First-principles data

Crystal, Case, Method, Remark, Transition level above valence band of amorphous InGaZnO4 (+2/+1) [eV], Transition level above valence band of amorphous InGaZnO4 (+1/0) [eV], Transition level above valence band of amorphous InGaZnO4 (0/-1) [eV]
O vacancy with added N near the amorphous SiO2/amorphous InGaZnO4 interface (model 2), at a depth of 1.7 Å in amorphous SiO2 from interface 1, TASK, one site in one model; the same calculation in HSE06 missed its lab check, 0.00, 0.36, 1.62